Calculated properties

ZrCr3Mo3P4 (space group P-6m2); SevenNet-l3i5 (machine-learned potential); formation energy per atom -0.63 eV atom⁻¹
Mg3Cd3La8Ge2 (space group I4/mmm); DFT-r2SCAN; formation energy per atom -0.41 eV atom⁻¹
NaNb3O8 (space group Ibam); DFT-HSE06 (remark: doubtful: it includes the strain energy of another functional's geometry); formation energy per atom -2.73 eV atom⁻¹
Hf2Zr4CoIn2 (space group Amm2); BEEF-vdW; formation energy per atom -0.20 eV atom⁻¹
YTeO (space group Cmce); DFT-r2SCAN; formation energy per atom -2.50 eV atom⁻¹
BaSr3Se3Te (space group Pmmm); AM05 (remark: doubtful: it includes the strain energy of another functional's geometry); formation energy per atom -1.93 eV atom⁻¹
GdScSi (space group I4/mmm); SevenNet-l3i5 (machine-learned potential); formation energy per atom -0.67 eV atom⁻¹
CaMgW2O8 (space group I-4); DFT-PBEsol; formation energy per atom -2.53 eV atom⁻¹
Nb2WSiGe (space group Pmc21); DFT-HSE06; formation energy per atom -0.43 eV atom⁻¹
AgCuIn2Se2Te2 (space group C2); DFT-PBEsol; formation energy per atom -0.29 eV atom⁻¹
YZnSbO (space group P4/nmm); BEEF-vdW (remark: doubtful: it includes the strain energy of another functional's geometry); formation energy per atom -1.69 eV atom⁻¹
ZrTi2WC4 (space group C2/m); BEEF-vdW; formation energy per atom -0.66 eV atom⁻¹
Cd4Zn4Se7Te (space group P3m1); PET-OMat-S (machine-learned potential); formation energy per atom -0.61 eV atom⁻¹
V6CrGa (space group Pm-3); DFT-r2SCAN; formation energy per atom -0.10 eV atom⁻¹
Mg2Cd2AsSe2I (space group P1); rSCAN (remark: doubtful: it includes the strain energy of another functional's geometry); formation energy per atom -0.88 eV atom⁻¹
TaNbO5 (space group Cm); DFT-PBEsol; formation energy per atom -2.71 eV atom⁻¹